When TaSe2 (R-3m, rhombohedral) is calculated with r2SCAN+rVV10, the density of states within about 0.2 eV of the Fermi level is 0.490 states/eV per atom and the mean Fermi velocity is 5.514 10⁵ m/s.
We ran revTPSS on Pt (Fm-3m, cubic) and found that its density of states within about 0.2 eV of the Fermi level is 1.751 states/eV per atom, its mean Fermi velocity is 4.366 10⁵ m/s, its shear modulus (Hill average) is 63.33 GPa, its Young's modulus (Hill average) is 177.2 GPa, its elastic constant C11 is 356.6 GPa and its elastic constant C12 is 258.9 GPa. In experiments on it, the shear modulus is 61 GPa (fcc), the Young's modulus is 170 GPa (fcc), the C11 is 347 GPa (fcc) and the C12 is 250.7 GPa (fcc, 298 K).
When WMoRu5Ir (Amm2, orthorhombic) ([100], [001] shear strain component = +1.2%) is calculated with r²SCAN, the density of states within about 0.2 eV of the Fermi level is 0.803 states/eV per atom, the energy relative to the unstrained cell is 1.213 meV/atom and the shear stress is 2.261 GPa.
We ran LDA on face-centered cubic Pd and found that its density of states within about 0.2 eV of the Fermi level is 2.134 states/eV per atom, its mean Fermi velocity is 2.952 10⁵ m/s, its shear modulus (Hill average) is 56.02 GPa, its Young's modulus (Hill average) is 155.7 GPa, its elastic constant C11 is 274.4 GPa and its elastic constant C12 is 215.3 GPa. When it is measured, the shear modulus is 43 GPa (polycrystal, 298 K, coarse-grained, ultrasonic), the Young's modulus is 124 GPa (fcc), the C11 is 222.13 GPa (single crystal, 293 K, ultrasonic) and the C12 is 176.1 GPa (0 K, adiabatic).
When GeSb2Se4 (R-3m, rhombohedral) ([11-20], [0001] shear strain component = +2.25%) is calculated with LDA (remark: doubtful), the density of states within about 0.2 eV of the Fermi level is 0.301 states/eV per atom.
We ran r²SCAN on Li2ZnTaO4 (P-6m2) and found that its density of states within about 0.2 eV of the Fermi level is 0.077 states/eV per atom.
We ran PBEsol on β-SrSi2 (I41/amd) and found that its density of states within about 0.2 eV of the Fermi level is 0.273 states/eV per atom, its shear modulus (Hill average) is 41.29 GPa, its Young's modulus (Hill average) is 100.5 GPa, its energy relative to the P4332 structure is -16.25 meV/atom, its Poisson's ratio (Hill average) is 0.217 and its longitudinal speed of sound in a polycrystal is 5.629 km/s.
We ran rev-vdW-DF2 on Nb2PtS2Se4 (P3m1, trigonal) and found that its density of states within about 0.2 eV of the Fermi level is 0.497 states/eV per atom.
We ran LDA on NbW4 (Fmmm, orthorhombic) (-1% uniaxial strain parallel to [010]) and found that its density of states within about 0.2 eV of the Fermi level is 0.420 states/eV per atom.
When NbP (P63/mmc) is calculated with WC, the density of states within about 0.2 eV of the Fermi level is 0.503 states/eV per atom, the mean Fermi velocity is 4.306 10⁵ m/s and the energy relative to the I41md structure is 505.3 meV/atom.
When V3Sb (Pm-3n, cubic) (cell parameters taken from Ta3Sb) is calculated with PBE (remark: doubtful), the density of states within about 0.2 eV of the Fermi level is 0.867 states/eV per atom.
When NbWS4 (P-6m2) is calculated with rVV10, the density of states within about 0.2 eV of the Fermi level is 0.460 states/eV per atom.